At the r2SCAN+rVV10 level, the reaction B-O-H* + TiCl4 → B-O-TiCl3* + HCl (next cycle's ligand exchange; following O-H* + BCl3 → O-BCl2* + HCl and then O-BCl2* + H2O → O-BCl(OH)* + HCl and then O-BCl(OH)* + H2O → O-B(OH)2* + HCl; the grafted B is bonded to one O of the surface) on α-cristobalite SiO2(101) slab with 4.9 single Si–OH groups per square nanometer of surface (1.63 nm² cell) shows an E_HOMO (slab, vs. vacuum, before reaction) of -8.05 eV, an energy of the slab's lowest unoccupied state relative to the vacuum level before reaction of -1.42 eV and an outward dipole change Δμ per cell (TS − initial surface) of -0.41 e Å.